Computed values

MS1 run on ordered Mg0.2Hg0.8Te [Cm], Bi(Te) defect (site 5 of 5), substitution level 1/15 (remark: doubtful: it includes the strain energy of another functional's geometry) finished: substitution energy E_sub = 1.43 eV
r²SCAN run on Hf3AlN2 [P63/mmc], Ge substituting for Al, 1 in 8 finished: substitution energy E_sub = -0.20 eV
HSE06 run on In8P4As3Sb [P3m1], Ge(As) defect (site 3 of 3), substitution level 1/9 finished: substitution energy E_sub = 1.44 eV
WC run on LaAgCdP2 [P3m1], Ni(Ag) defect, substitution level 1/9 (remark: doubtful: it includes the strain energy of another functional's geometry) finished: substitution energy E_sub = 0.31 eV
rVV10 run on CuH6N2Br [C2/c], Zn(Cu) defect, substitution level 1/4 finished: substitution energy E_sub = 1.08 eV
HSE06 run on Pb7S3Se4 [Cm], Cl substituting for Se (site 1 of 4), 1 in 12 (remark: doubtful: it includes the strain energy of another functional's geometry) finished: substitution energy E_sub = -0.09 eV
GGA-PBEsol run on Al3B3As4Sb2 [P3m1], Si substituting for As (site 2 of 4), 1 in 12 finished: substitution energy E_sub = 0.00 eV
HSE06 run on InNbO4 [C2/m], Pb(In) defect, substitution level 1/6 (remark: doubtful: it includes the strain energy of another functional's geometry) finished: substitution energy E_sub = 2.95 eV
PET-OMat-S (machine-learned potential) run on Hf3Ni4Ge2Si2 [C2/m], In(Si) defect, substitution level 1/6 finished: substitution energy E_sub = 2.06 eV
BEEF-vdW run on Hg6SSe5 [P1], I substituting for Se (site 5 of 5), 1 in 10 (remark: doubtful: it includes the strain energy of another functional's geometry) finished: substitution energy E_sub = -0.26 eV
r2SCAN+SOC run on Cu3SbS4 [Pmn21], Mg substituting for Cu (site 1 of 2), 1 in 12 (remark: doubtful: it includes the strain energy of another functional's geometry) finished: substitution energy E_sub = -1.78 eV
r²SCAN run on ordered Sn0.2Si0.8 [Cm], B(Si) defect (site 2 of 5), substitution level 1/24 (remark: doubtful) finished: substitution energy E_sub = 0.73 eV
SevenNet-0 (machine-learned potential) run on ZnAs2 [P43212], Al substituting for Zn, 1 in 16 finished: substitution energy E_sub = -0.24 eV
GGA-PBEsol run on La3Pd5Si [C2/m], Cu(Pd) defect (12-fold site), substitution level 1/20 finished: substitution energy E_sub = 1.08 eV
r2SCAN+D3(BJ) run on alpha-cristobalite GeO2 [P41212], In substituting for Ge, 1 in 8 finished: substitution energy E_sub = 3.42 eV
r2SCAN+SOC run on Sc2Ir3Ga [P-3m1], Sn(Ga) defect, substitution level 1/6 (remark: doubtful: it includes the strain energy of another functional's geometry) finished: substitution energy E_sub = 0.85 eV
HSE06 run on LaIr2B2N [I4/mmm], Pb(Ir) defect, substitution level 1/10 finished: substitution energy E_sub = 4.76 eV
r2SCAN+D3(BJ)-ATM run on La5Y3S8 [R-3m], Ba(La) defect (site 1 of 3), substitution level 1/10 finished: substitution energy E_sub = 0.75 eV
r²SCAN run on In3Al4P6As [Cm], Pb(Al) defect (site 3 of 4), substitution level 1/12 finished: substitution energy E_sub = 2.32 eV
r²SCAN run on LaSe2 [P21/c], Te(Se) defect (next to 1 Se), substitution level 1/16 finished: substitution energy E_sub = 0.58 eV
r²SCAN run on V2WMoSi8 [P2/m], Bi(Si) defect (next to 1 Mo, 5 Si, 2 V and 2 W), substitution level 1/16 finished: substitution energy E_sub = 3.50 eV
r²SCAN run on Ti3Ni4Si4 [C2/m], Hf(Ti) defect (6-fold site), substitution level 1/9 finished: substitution energy E_sub = -0.38 eV
HSE06 run on BeAs2 [C2/c], P(As) defect (site 2 of 5), substitution level 1/16 (remark: doubtful: it includes the strain energy of another functional's geometry) finished: substitution energy E_sub = -0.04 eV
BEEF-vdW run on CrMn2Co [Fm-3m], Zn substituting for Co, 1 in 8 (remark: doubtful: it includes the strain energy of another functional's geometry) finished: substitution energy E_sub = 0.77 eV
LDA run on GaAlP2 [C2], Hg substituting for Al (site 2 of 3), 1 in 9 (remark: doubtful: it includes the strain energy of another functional's geometry) finished: substitution energy E_sub = 2.30 eV
GGA-PBEsol run on rock-salt NbC, Na(Nb) defect, substitution level 1/16 finished: substitution energy E_sub = 4.37 eV
r2SCAN+D3(BJ)-ATM run on Y2NO [R-3m], C substituting for N, 1 in 7 finished: substitution energy E_sub = 2.20 eV
HSE06 run on YInZnS3 [Cmcm], Cd(Zn) defect, substitution level 1/6 (remark: doubtful: it includes the strain energy of another functional's geometry) finished: substitution energy E_sub = 0.68 eV
PET-OMAD-S (machine-learned potential) run on TaFeSi [Pnma], Mo(Ta) defect, substitution level 1/8 finished: substitution energy E_sub = 0.58 eV
LAK run on Pt2B [P63/mmc], Ga(Pt) defect, substitution level 1/16 (remark: doubtful: it includes the strain energy of another functional's geometry) finished: substitution energy E_sub = -0.75 eV
r²SCAN run on MgBiO3 [R3], Na(Mg) defect (site 2 of 2), substitution level 1/8 finished: substitution energy E_sub = 3.37 eV
GGA-PBEsol run on ordered Sn0.2Ge0.6Si0.2 [Cm], In(Ge) defect (site 1 of 6), substitution level 1/18 finished: substitution energy E_sub = 0.54 eV